Relaxed structures from a DFT study of an O vacancy near the interface of amorphous Al2O3 on bixbyite In2O3(001)

They can include metastable forms and reference structures, such as a clean host or a free molecule. Learned potentials proposed many of the starting structures, and made any amorphous part.

A periodic cell (Al88In96O275, charge +1, net moment 1 μB), relaxed in HSE06:
459
Lattice="10.1571 10.1571 0 -10.1571 10.1571 0 0 0 26.5713" pbc="T T T"
O -1.328 6.262 0.03
O 1.574 11.29 0.004
O -0.677 3.214 0.122
O -3.597 4.029 0.138
O -3.889 13.999 0.213
O 1.951 14.676 0.171
O 1.912 4.468 0.257
O -6.186 9.352 0.352
O 3.857 9.46 0.364
In -7.564 7.716 0.943
In 2.668 7.778 0.996
In 0.087 15.087 1.027
In 0.203 9.789 1.081
In -2.335 12.803 1.109
In 2.707 2.811 1.248
In 0.078 4.904 1.2
In -4.857 5.426 1.218
In -2.538 7.706 1.169
In 7.625 7.76 1.159
In 2.701 12.973 1.197
In 0.158 20.108 1.164
In -2.353 2.674 1.265
In 5.367 5.41 1.286
In -4.876 10.676 1.324
In 5.243 10.701 1.297
O 6.306 9.075 2.146
O -0.879 11.362 2.079
O 1.145 16.57 2.132
O -0.936 1.284 2.235
O 1.205 6.415 2.173
O -3.835 9.054 2.162
O -5.997 14.186 2.244
O 4.189 14.184 2.225
O -6.196 6.771 2.298
O 4.011 6.771 2.337
O -8.442 9.138 2.413
O 1.704 9.149 2.446
O -3.411 6.306 2.526
O -1.084 8.631 2.489
O -6.525 11.482 2.511
O -1.451 14.264 2.453
O -3.356 16.492 2.517
O -1.09 18.847 2.48
O -1.438 4.135 2.576
O 3.622 11.506 2.556
O -3.684 11.857 2.65
O 1.346 13.791 2.632
O 1.347 3.625 2.697
O 6.438 11.863 2.682
In -2.33 10.249 3.346
In 2.625 15.39 3.308
In 2.649 5.242 3.353
In 7.787 10.274 3.4
In -4.658 7.734 3.672
In 0.475 7.749 3.683
In 5.509 7.75 3.684
In -0.195 12.821 3.655
In 0.464 17.905 3.656
In -0.199 2.685 3.768
In -5.253 12.832 3.776
In 4.868 12.841 3.788
In -7.513 10.295 3.999
In 2.645 10.313 4.006
In -2.403 5.228 4.107
In -2.362 15.367 4.052
O -6.164 8.712 4.749
O 1.343 1.691 4.849
O -1.064 6.801 4.822
O 3.992 8.72 4.762
O 1.328 11.867 4.829
O -3.723 13.834 4.822
O -1.067 16.96 4.802
O 3.654 4.126 4.916
O 1.718 6.352 4.904
O -3.38 9.175 4.865
O 6.763 9.171 4.878
O -1.418 11.426 4.858
O 8.722 11.418 4.939
O 6.411 13.826 4.854
O 3.625 14.294 4.908
O 1.714 16.51 4.87
O 6.315 6.424 5.227
O -8.92 9.105 5.21
O 1.244 9.111 5.225
O -0.953 14.184 5.239
O -0.978 4.033 5.317
O -3.858 6.435 5.25
O -6.073 11.477 5.254
O 4.071 11.485 5.293
In 2.683 2.695 6.242
In -7.496 7.77 6.216
In -2.413 7.781 6.226
In 2.663 7.778 6.232
In 7.742 7.763 6.227
In -4.935 9.96 6.208
In 5.207 9.964 6.227
In 0.143 10.658 6.227
In -2.385 12.851 6.224
In 2.662 12.861 6.237
In -4.938 15.054 6.249
In 0.147 15.735 6.222
In 0.145 0.483 6.252
In -2.403 2.691 6.272
In 0.144 5.586 6.253
In 5.197 15.049 6.255
O 1.271 4.045 7.211
O -6.075 6.437 7.2
O 4.093 6.436 7.199
O -0.984 9.125 7.178
O -3.826 11.518 7.17
O 6.318 11.511 7.201
O 1.254 14.206 7.215
O -0.988 19.263 7.184
O -6.522 9.202 7.535
O -3.38 4.127 7.575
O -1.436 6.369 7.565
O 6.398 8.747 7.628
O -3.758 8.756 7.628
O 3.632 9.201 7.553
O -8.444 11.434 7.588
O 1.704 11.439 7.589
O -1.048 11.891 7.635
O -3.358 14.279 7.554
O -1.429 16.508 7.553
O 1.326 16.968 7.639
O -1.048 1.714 7.673
O 1.329 6.814 7.659
O -6.13 13.818 7.67
O 4.008 13.82 7.677
In 2.682 5.242 8.438
In -2.41 10.328 8.399
In 7.742 10.316 8.414
In 2.67 15.403 8.441
In 0.494 2.703 8.771
In -5.302 7.794 8.751
In -0.213 7.794 8.767
In 4.858 7.791 8.758
In -4.581 12.863 8.775
In 0.491 12.861 8.771
In 5.558 12.865 8.789
In -0.21 17.937 8.763
In -2.397 5.253 9.101
In -7.478 10.321 9.107
In 2.672 10.328 9.112
In -2.387 15.401 9.095
O -3.75 6.829 9.835
O 6.416 6.824 9.834
O -1.046 3.675 9.864
O 1.325 8.769 9.889
O -1.435 9.223 9.928
O 8.721 9.208 9.934
O 6.784 11.445 9.942
O -3.361 11.452 9.931
O -6.139 11.89 9.922
O 4.009 11.892 9.939
O -1.038 13.827 9.877
O 1.327 18.915 9.881
O 1.708 4.129 9.977
O 3.634 6.389 9.961
O 1.707 14.288 9.989
O 3.63 16.544 9.961
O -3.796 4.069 10.309
O -0.97 6.444 10.328
O -6.071 9.156 10.31
O 4.083 9.159 10.314
O -3.784 14.227 10.299
O -0.961 16.59 10.329
O 1.257 1.364 10.352
O 1.251 11.529 10.357
In -2.376 2.717 11.274
In 2.683 2.688 11.335
In 0.137 4.889 11.291
In -4.91 5.615 11.28
In 5.255 5.614 11.277
In -7.474 7.824 11.297
In -2.434 7.806 11.269
In 2.682 7.83 11.296
In 7.726 7.79 11.275
In 0.117 10.009 11.3
In -4.958 10.699 11.313
In 5.194 10.691 11.323
In -2.366 12.881 11.281
In 0.148 15.045 11.31
In 0.12 20.157 11.293
In 2.678 12.848 11.351
O 6.289 9.139 12.219
O -3.864 9.155 12.22
O -6.022 14.205 12.153
O 4.135 14.202 12.177
O 1.237 6.439 12.329
O -0.983 1.373 12.36
O -0.975 11.542 12.379
O 1.245 16.588 12.356
O -1.403 4.125 12.623
O -3.353 6.38 12.592
O -1.063 8.785 12.624
O -8.475 9.196 12.643
O -3.733 11.986 12.617
O 6.422 11.966 12.628
O -3.352 16.526 12.603
O -1.06 18.929 12.629
O 1.357 3.66 12.732
O -6.123 6.884 12.678
O 4.031 6.884 12.677
O 1.682 9.202 12.655
O -1.384 14.285 12.65
O -6.522 11.476 12.828
O 3.621 11.476 12.85
O 1.376 13.819 12.769
In 2.732 5.278 13.361
In -2.48 10.306 13.422
In 7.678 10.288 13.412
In 2.757 15.436 13.398
In 0.396 7.76 13.771
In -5.228 12.913 13.834
In 4.93 12.894 13.844
In 0.393 17.91 13.782
In -0.164 2.734 13.89
In -4.625 7.755 13.912
In 5.514 7.757 13.92
In -0.151 12.897 13.926
In -2.276 5.321 14.132
In -2.265 15.478 14.152
In -7.577 10.223 14.25
In 2.561 10.229 14.278
O 3.827 4.265 14.79
O -1.225 6.991 14.846
O 3.923 14.469 14.831
O -3.164 8.97 14.866
O 6.982 8.963 14.863
O -1.225 17.14 14.875
O 1.07 1.407 15.033
O -5.969 9.069 14.971
O 4.16 9.065 14.988
O -3.432 3.566 15.055
O 1.075 11.579 15.091
O -3.416 13.762 15.076
O -4.013 6.166 15.24
O 2.122 6.285 15.223
O -1.464 11.295 15.195
O 8.682 11.28 15.18
O -4.327 11.443 15.176
O 5.794 11.41 15.209
O -0.813 4.169 15.305
O 6.136 6.176 15.255
O 2.165 16.43 15.252
O 1.104 8.905 15.425
O -0.779 14.321 15.367
O 1.132 19.055 15.408
Al -2.877 12.194 15.777
Al 7.258 12.158 15.766
Al -2.144 8.074 15.922
Al 7.985 8.068 15.931
Al -0.006 0.164 16.048
Al -5.347 10.331 16.042
Al -0.009 10.338 16.091
Al 4.768 10.308 16.09
Al -4.169 4.727 16.193
O -6.795 11.336 16.218
Al -4.113 14.92 16.248
Al 3.052 4.939 16.254
O 3.343 11.333 16.291
Al 3.107 15.116 16.297
O 1.599 3.873 16.394
O 1.662 14.046 16.444
Al 1.659 7.312 16.633
Al 1.742 17.486 16.644
Al 1.926 2.09 16.675
Al 0.051 4.784 16.687
Al 0.11 14.935 16.743
Al 1.924 12.258 16.752
O -1.017 9.064 16.91
O -1.005 19.201 16.881
O -5.515 14.274 17.101
O 0.105 6.512 17.186
O 4.644 14.246 17.152
O 0.202 16.668 17.215
O -2.729 4.871 17.35
O -3.085 7.621 17.344
O 7.057 7.621 17.361
O -2.678 15.055 17.397
O 0.651 1.069 17.471
O -4.5 9.967 17.523
O 0.637 11.237 17.538
O 7.314 12.213 17.539
O -2.814 12.26 17.545
O 2.847 6.13 17.602
O 5.559 9.908 17.589
O 3.035 16.379 17.605
O 1.451 8.499 18.001
O 1.486 18.711 17.973
O -0.412 3.949 18.275
Al -0.31 8.107 18.335
Al -0.264 18.273 18.304
O 2.466 2.771 18.424
Al -2.175 3.494 18.368
Al -2.655 6.296 18.371
Al -2.119 13.661 18.414
O -0.347 14.124 18.366
Al -2.577 16.495 18.4
Al -4.255 8.404 18.485
O 2.442 12.954 18.524
Al -5.978 13.36 18.524
Al 5.853 8.311 18.573
Al 4.159 13.386 18.592
Al -3.596 11.013 18.698
Al 6.522 10.982 18.687
O -5.943 8.181 18.941
O 4.149 7.976 18.967
Al -9.387 10.838 19.197
Al 1.09 3.579 19.283
Al -6.394 6.399 19.312
O -4.129 6.515 19.276
Al -7.543 8.745 19.293
Al 2.606 8.704 19.305
Al 0.758 10.837 19.268
Al 3.323 6.189 19.358
O 6.227 6.617 19.431
O -1.342 6.919 19.425
O -5.133 11.98 19.352
O 5.043 12.003 19.399
O -1.25 17.113 19.425
Al 1.108 13.726 19.464
O 4.298 4.556 19.639
O -3.303 9.42 19.571
O 6.835 9.434 19.574
O -0.409 9.501 19.608
O -0.399 19.667 19.563
O -3.235 3.909 19.702
O 2.471 10.403 19.742
O -3.2 14.08 19.721
O 4.223 14.745 19.701
O -7.697 10.433 19.751
O -2.418 11.609 20.023
O 7.757 11.623 20.034
O 0.297 2.162 20.051
O 2.208 17.411 20.123
O 1.881 4.894 20.16
O 0.294 12.305 20.188
O 2.105 7.332 20.265
Al -4.233 5.293 20.611
Al 8.264 9.806 20.623
O 1.833 14.884 20.597
Al -4.225 15.459 20.583
Al -1.903 9.82 20.655
Al -6.203 11.179 20.741
Al 3.911 11.149 20.769
Al -3.637 12.73 20.89
Al 6.425 12.701 20.868
O 4.248 6.224 21.217
O -5.77 6.355 21.194
Al -1.577 6.744 21.236
Al -1.651 16.949 21.218
Al -1 2.234 21.357
Al 3.686 4.242 21.402
O -7.065 12.627 21.517
O 3.073 12.577 21.506
Al 3.595 14.37 21.46
Al 1.576 16.468 21.464
Al 1.669 6.181 21.57
Al -0.854 12.414 21.598
O -2.841 5.641 21.724
O -4.577 11.363 21.679
O 5.516 11.355 21.718
O -2.879 15.834 21.745
O -2.235 8.327 21.787
O 7.862 8.379 21.77
O -6.442 9.498 21.758
O 3.737 9.479 21.782
O -4.71 14.084 21.777
O 5.414 14.087 21.776
O 9.209 10.692 21.942
O -0.141 16.325 21.943
O -0.082 6.11 21.979
O -1.006 10.683 22.034
O -2.461 2.889 22.085
O -2.379 13.095 22.107
O 0.058 3.391 22.247
Al -6.135 7.731 22.23
Al 3.976 7.701 22.182
O 0.199 13.543 22.53
O 2.388 4.677 22.608
Al 1.705 2.895 22.71
O 2.39 7.34 22.843
O 2.367 17.498 22.753
Al 1.875 12.957 22.904
Al -3.296 4.137 23.034
O 1.469 11.088 22.955
O 2.773 14.624 23.028
O -8.667 11.23 23.055
Al -3.209 14.384 23.078
Al 2.925 10.142 23.201
Al -7.241 10.204 23.156
Al 6.914 8.307 23.316
Al -0.184 15.13 23.347
Al -0.053 0.204 23.415
Al -0.017 4.926 23.351
Al -3.127 8.18 23.36
Al -0.022 10.224 23.427
Al -4.277 11.294 23.401
O -4.871 7.668 23.501
O 5.216 7.681 23.469
Al 5.689 11.331 23.458
O 0.123 8.585 23.983
O -3.179 9.932 23.971
O 6.827 10.006 23.989
O -5.878 10.933 24.023
O 0.111 18.864 23.963
O 4.072 11.108 24.116
O -1.712 14.88 24.126
O -3.901 5.299 24.196
O -3.98 12.839 24.158
O 6.174 12.848 24.178
O -4.035 15.486 24.206
O -1.494 4.38 24.291
O 1.125 3.504 24.43
O -2.107 7.19 24.406
O -2.198 17.593 24.405
Al 1.766 7.732 24.523
O 0.91 16.001 24.451
Al 1.779 17.798 24.501
O 0.777 6.056 24.598
O -7.589 9.333 24.614
O -0.916 1.253 24.651
O 2.545 9.33 24.663
O 1.648 13.185 24.669
O -0.692 11.168 24.83
Al -5.247 6.29 24.884
Al 4.81 6.298 24.87
Al -0.511 2.974 25.019
Al 2.416 14.946 25.001
O 3.986 4.486 25.137
Al 2.24 4.971 25.188
Al -2.641 16.033 25.194
O 3.204 16.924 25.311
Al -2.613 5.677 25.367
O 3.119 6.75 25.438
Al -0.627 7.637 25.391
Al -2.226 10.405 25.422
Al 7.834 10.523 25.39
Al -0.693 18.013 25.378
Al -4.981 13.376 25.507
O 4.224 14.733 25.46
Al -6.522 10.38 25.588
Al 0.436 12.362 25.625
Al 5.334 13.367 25.64
Al 3.216 10.627 25.766
O 0.932 18.114 26.216
O -4.069 6.692 26.277
O 6.005 6.667 26.272
O -1.545 9.024 26.303
O 8.612 9.197 26.302
O -6.107 12.044 26.322
O 0.914 8.089 26.366
O -3.254 11.217 26.54
O 4.225 12.137 26.455
O -1.381 16.535 26.511
O 6.888 11.35 26.56
O -0.628 13.359 26.559

A periodic cell (Al88In96O275), relaxed in HSE06:
459
Lattice="10.1571 10.1571 0 -10.1571 10.1571 0 0 0 26.5713" pbc="T T T"
O 6.948 11.259 0.002
O -1.345 16.425 0.001
O -3.468 14.268 0.067
O -3.76 3.943 0.213
O 1.98 14.617 0.25
O 3.864 9.443 0.337
O -6.431 9.652 0.301
In -7.538 7.852 0.923
In 0.109 4.88 0.998
In 2.647 7.816 0.995
In 2.824 2.891 1.149
In -2.544 7.747 1.13
In 0.202 9.864 1.07
In -2.229 12.849 1.115
In 0.113 15.115 1.066
In -2.34 2.682 1.177
In 5.348 5.459 1.181
In 7.653 7.771 1.189
In -9.908 10.096 1.181
In -4.893 10.749 1.191
In 2.72 12.933 1.25
In -4.831 5.442 1.251
In 5.272 10.698 1.276
O 1.218 6.406 2.056
O -3.863 9.109 2.074
O -0.842 11.397 2.111
O 6.303 9.089 2.178
O -5.919 14.227 2.22
O 1.173 16.58 2.171
O -0.989 1.37 2.297
O -6.171 6.835 2.266
O 3.994 6.799 2.308
O 4.173 14.22 2.256
O -1.091 8.659 2.449
O 1.683 9.171 2.415
O -1.405 4.206 2.451
O -3.388 6.361 2.51
O -8.429 9.158 2.467
O -6.512 11.553 2.504
O -1.396 14.281 2.491
O -3.373 16.495 2.516
O -1.059 18.924 2.489
O 1.39 3.669 2.567
O 3.628 11.482 2.556
O -3.67 11.9 2.587
O 6.422 11.887 2.665
O 1.379 13.779 2.685
In 2.664 5.255 3.308
In -2.353 10.296 3.306
In 2.632 15.423 3.31
In 7.785 10.316 3.405
In 0.466 7.739 3.62
In -4.659 7.784 3.636
In -0.17 2.742 3.7
In 5.514 7.756 3.672
In -5.236 12.844 3.748
In -0.177 12.847 3.697
In 0.471 17.946 3.651
In 4.885 12.854 3.781
In -2.381 5.242 4.043
In -7.495 10.342 3.984
In 2.648 10.316 4.014
In -2.366 15.387 4.048
O 1.346 1.747 4.822
O 1.711 6.365 4.845
O -1.058 6.819 4.794
O -6.151 8.742 4.754
O 3.991 8.723 4.753
O -3.377 9.198 4.823
O -3.72 13.84 4.823
O 6.437 13.856 4.833
O -1.061 16.981 4.8
O 3.652 4.147 4.893
O 6.765 9.19 4.89
O -1.425 11.438 4.858
O 1.338 11.863 4.85
O 3.642 14.308 4.92
O 1.726 16.537 4.889
O 8.73 11.442 4.964
O 6.317 6.439 5.234
O -3.85 6.456 5.217
O -8.902 9.148 5.23
O 1.235 9.107 5.193
O -0.958 4.059 5.252
O -6.063 11.502 5.253
O 4.083 11.496 5.29
O -0.96 14.205 5.266
In 0.145 0.517 6.239
In 2.682 2.718 6.224
In 0.146 5.601 6.223
In -7.493 7.799 6.217
In -2.414 7.788 6.195
In 2.662 7.782 6.206
In 7.75 7.786 6.222
In -4.936 9.972 6.196
In 5.218 9.976 6.226
In 0.142 10.655 6.219
In -2.386 12.86 6.227
In 2.679 12.874 6.24
In -4.94 15.062 6.236
In 5.215 15.074 6.24
In 0.155 15.76 6.221
In -2.387 2.711 6.251
O 1.263 4.065 7.21
O 4.084 6.441 7.192
O -6.065 6.454 7.199
O -0.986 9.124 7.168
O -3.826 11.522 7.173
O 6.327 11.529 7.2
O 1.262 14.218 7.209
O -0.982 19.287 7.192
O -6.514 9.22 7.546
O 3.631 9.203 7.543
O -3.363 4.141 7.566
O -1.433 6.373 7.552
O 1.328 6.825 7.63
O -3.755 8.758 7.606
O 6.402 8.76 7.638
O 1.708 11.442 7.587
O -8.44 11.459 7.587
O -1.047 11.886 7.633
O -3.368 14.285 7.557
O -1.429 16.526 7.554
O -1.043 1.747 7.683
O -6.136 13.827 7.665
O 4.025 13.838 7.68
O 1.332 16.985 7.651
In 2.676 5.25 8.433
In -2.411 10.326 8.395
In 7.751 10.336 8.412
In 2.678 15.414 8.436
In -5.297 7.802 8.748
In 0.5 2.716 8.78
In -0.216 7.791 8.756
In 4.857 7.796 8.752
In -4.591 12.865 8.771
In 0.493 12.866 8.759
In 5.571 12.875 8.785
In -0.21 17.953 8.764
In -2.384 5.255 9.1
In -7.483 10.333 9.108
In 2.674 10.326 9.107
In -2.393 15.409 9.089
O -3.745 6.834 9.837
O 6.409 6.826 9.837
O -1.033 3.683 9.897
O 1.325 8.757 9.882
O -1.44 9.214 9.925
O 8.723 9.222 9.94
O -3.371 11.446 9.929
O 6.795 11.458 9.948
O -6.142 11.898 9.94
O 4.015 11.892 9.928
O -1.048 13.826 9.861
O 1.327 18.929 9.896
O 1.714 4.136 9.995
O 3.631 6.388 9.96
O 1.705 14.291 9.977
O 3.634 16.554 9.965
O -3.78 4.078 10.311
O -0.959 6.44 10.334
O -6.075 9.161 10.314
O 4.083 9.158 10.315
O -3.797 14.225 10.299
O -0.969 16.597 10.324
O 1.256 1.372 10.364
O 1.249 11.524 10.35
In -2.363 2.726 11.293
In 0.149 4.89 11.325
In -4.907 5.618 11.282
In 5.248 5.61 11.28
In -7.475 7.831 11.305
In -2.436 7.79 11.28
In 2.683 7.822 11.3
In 7.726 7.803 11.274
In 0.115 9.999 11.291
In -4.962 10.689 11.32
In 5.2 10.698 11.32
In 2.677 12.847 11.337
In -2.38 12.872 11.271
In 0.133 15.044 11.294
In 0.119 20.164 11.31
In 2.68 2.69 11.36
O -3.873 9.136 12.222
O 6.296 9.153 12.226
O -6.019 14.199 12.191
O 4.13 14.207 12.159
O 1.233 16.593 12.34
O -0.97 1.383 12.397
O 1.249 6.426 12.368
O -0.99 11.525 12.365
O -3.356 6.364 12.617
O -1.065 8.769 12.627
O 1.676 9.195 12.64
O -3.74 11.959 12.623
O 6.426 11.986 12.627
O -1.412 14.279 12.622
O -3.355 16.532 12.595
O -1.06 18.935 12.634
O -1.378 4.124 12.675
O -6.131 6.88 12.689
O 4.032 6.876 12.682
O -8.477 9.197 12.674
O 1.348 13.81 12.736
O 1.379 3.656 12.785
O 3.627 11.474 12.833
O -6.547 11.469 12.862
In 2.763 5.272 13.42
In -2.487 10.278 13.42
In 7.68 10.297 13.435
In 2.724 15.431 13.374
In 0.385 7.75 13.784
In 4.926 12.909 13.84
In 0.396 17.911 13.794
In -4.647 7.738 13.941
In 5.533 7.742 13.918
In -5.231 12.878 13.851
In -0.172 12.882 13.896
In -0.143 2.729 13.953
In -2.288 15.464 14.143
In -2.27 5.304 14.176
In -7.607 10.222 14.305
In 2.565 10.219 14.255
O 3.801 14.392 14.798
O 3.93 4.293 14.859
O -1.222 6.967 14.88
O -3.171 8.938 14.867
O 6.995 8.951 14.873
O -1.231 17.135 14.854
O -6.005 9.054 14.998
O 4.184 9.065 14.957
O 1.071 1.411 15.14
O -3.415 3.594 15.095
O 1.054 11.555 15.055
O -3.449 13.696 15.059
O 6.132 6.135 15.242
O -1.489 11.262 15.188
O 8.69 11.274 15.213
O -4.379 11.379 15.207
O 5.827 11.436 15.172
O 2.119 16.429 15.241
O -4.029 6.146 15.282
O 2.166 6.246 15.271
O -0.827 14.311 15.303
O -0.774 4.135 15.407
O 1.119 8.894 15.405
O 1.095 19.055 15.456
Al -2.92 12.131 15.774
Al 7.278 12.179 15.788
Al -2.165 8.051 15.942
Al 8.012 8.058 15.938
Al 4.801 10.324 16.031
Al -0.012 0.168 16.134
Al -5.401 10.289 16.113
Al -0.014 10.311 16.069
O 3.348 11.32 16.224
Al -4.187 14.853 16.205
Al -4.098 4.738 16.293
Al 3.111 4.932 16.326
O -6.821 11.314 16.338
Al 3.039 15.061 16.267
O 1.575 14.007 16.406
O 1.669 3.862 16.487
Al 1.737 7.286 16.667
Al 1.909 12.227 16.695
Al 0.019 14.908 16.706
Al 1.648 17.422 16.677
Al 1.921 2.081 16.815
Al 0.112 4.738 16.796
O -1.008 9.033 16.895
O -1.027 19.201 16.937
O 4.641 14.236 17.12
O 0.196 6.477 17.235
O -5.525 14.228 17.197
O 0.083 16.633 17.202
O 7.054 7.589 17.342
O -2.643 4.86 17.427
O -3.073 7.588 17.373
O -2.738 14.989 17.354
O 5.668 9.949 17.49
O 0.634 11.212 17.507
O -2.882 12.186 17.537
O 0.629 1.063 17.601
O 3.052 6.209 17.618
O -4.596 9.864 17.595
O 7.338 12.244 17.551
O 2.828 16.232 17.621
O 1.473 8.535 17.962
O 1.442 18.593 18.056
Al -0.269 8.126 18.324
O -0.442 14.051 18.28
O -0.317 3.941 18.448
Al -2.532 6.313 18.414
O 2.438 12.895 18.434
Al -2.208 13.602 18.395
Al -2.709 16.413 18.379
Al -0.332 18.245 18.365
Al -2.098 3.454 18.458
Al 5.885 8.404 18.454
Al 4.161 13.302 18.538
O 2.427 2.797 18.599
Al -4.301 8.264 18.584
Al -3.66 10.953 18.704
Al 6.534 10.993 18.699
Al -6.004 13.381 18.657
O 4.204 8.201 18.934
O -6.004 7.912 18.952
O 5.921 6.441 19.21
Al 3.845 6.396 19.313
Al 2.597 8.723 19.28
Al -9.394 10.821 19.345
Al 0.768 10.856 19.252
O 4.983 11.895 19.324
Al 1.069 13.728 19.286
O -3.897 6.574 19.428
Al -7.529 8.656 19.35
O -5.148 11.961 19.404
Al 3.282 16.261 19.381
O -1.402 17.064 19.428
O -1.215 6.947 19.45
Al 1.132 3.548 19.585
O -3.331 9.397 19.587
O 6.83 9.388 19.564
O -0.398 9.517 19.588
O -0.42 19.642 19.637
O -3.191 3.884 19.741
O -3.295 14.057 19.696
O 4.282 14.638 19.67
O 4.158 4.56 19.794
O -7.682 10.366 19.763
O 2.443 10.395 19.786
O -2.423 11.609 19.999
O 7.713 11.569 19.995
O 2.197 7.203 20.08
O 0.306 12.341 20.141
O 1.816 15.062 20.126
O 0.326 2.14 20.322
O 2.164 17.439 20.33
Al -4.175 5.273 20.593
Al -1.912 9.827 20.628
Al -4.299 15.425 20.637
Al 8.226 9.831 20.654
Al -6.198 11.085 20.795
Al 4.003 11.145 20.751
O 1.852 4.637 20.858
Al -3.687 12.698 20.885
Al 6.648 12.703 20.959
O -5.811 6.141 21.231
O 4.431 6.408 21.198
Al -1.617 6.779 21.243
Al -1.61 16.907 21.245
Al 1.566 6.33 21.439
Al -0.906 12.415 21.518
O 3.173 12.582 21.531
Al 3.81 14.331 21.454
Al 3.569 4.055 21.642
O -7.049 12.459 21.625
Al 1.663 16.265 21.621
O -2.837 5.664 21.747
O -6.325 9.361 21.678
O -4.561 11.321 21.696
O 5.629 11.37 21.726
O -2.899 15.828 21.702
Al -0.672 2.211 21.837
O 7.896 8.342 21.79
O -2.253 8.37 21.781
O 3.786 9.505 21.786
O 5.555 14.04 21.811
O -4.752 14.068 21.82
O -0.121 6.088 21.966
O -0.986 10.688 21.985
O -0.118 16.229 21.962
O -2.203 2.989 22.105
Al -6.111 7.607 22.145
O 9.131 10.639 22.058
O -2.41 13.108 22.06
Al 4.049 7.748 22.233
O 0.146 13.512 22.478
O 2.502 14.79 22.572
O 2.401 7.277 22.729
O -8.673 10.821 22.778
Al 1.835 13.004 22.768
O 2.436 17.505 22.846
O 0.388 3.199 22.941
O 1.496 11.125 22.905
Al -3.129 4.23 23.094
Al -7.24 9.846 23.111
Al -3.239 14.368 23.071
Al 2.051 2.432 23.21
Al 2.97 10.225 23.17
Al -3.207 8.307 23.324
O 2.901 4.093 23.437
Al -0.094 4.92 23.42
Al 7.005 8.243 23.362
Al 0.015 10.243 23.364
Al -4.417 11.318 23.435
Al -0.216 15.068 23.37
Al -0.013 20.222 23.397
O -4.9 7.687 23.46
O 5.271 7.732 23.531
Al 5.776 11.315 23.48
O 0.153 8.576 23.91
O -6.059 10.951 23.924
O -3.243 10.022 23.98
O 6.88 9.956 24
O 0.104 18.587 23.95
O -1.647 4.73 24.15
O 4.14 11.11 24.12
O -4.014 12.859 24.144
O -1.741 14.771 24.137
O -3.964 5.359 24.181
O 6.253 12.845 24.177
O -4.079 15.456 24.23
O -2.172 7.437 24.424
O -2.187 17.406 24.419
O 0.99 5.859 24.465
Al 1.781 7.695 24.456
O 0.921 15.902 24.474
O 2.572 9.32 24.571
O 1.713 13.255 24.556
Al 1.765 17.757 24.565
O -0.747 0.903 24.73
O -7.655 9.266 24.668
O -0.645 11.214 24.746
Al -5.29 6.295 24.871
Al 4.968 6.485 24.932
O -8.239 12.025 25.029
Al 2.586 5.015 25.069
Al 2.366 14.971 25.145
Al -2.603 5.863 25.214
O 4.143 14.665 25.216
O 3.208 6.791 25.263
Al -2.642 15.835 25.335
Al -0.665 7.821 25.385
Al 7.884 10.394 25.42
Al -2.207 10.529 25.36
O 3.193 16.883 25.417
Al -0.704 17.854 25.429
Al -6.912 10.729 25.52
Al 0.514 12.395 25.545
Al 5.294 13.365 25.573
Al -4.755 13.519 25.586
Al 3.246 10.608 25.733
Al 0.315 1.89 25.784
O 4.276 4.724 25.814
O 0.922 17.976 26.245
O -4.09 6.701 26.27
O 6.104 6.813 26.308
O 0.951 8.063 26.258
O 8.555 9.022 26.298
O -1.493 9.179 26.306
O -5.855 12.201 26.347
O 4.221 12.121 26.444
O -0.638 3.125 26.537
O 1.824 4.273 26.493
O -1.317 6.369 26.504
O 1.6 11.28 26.5
O -3.174 11.351 26.511
O -0.505 13.349 26.561
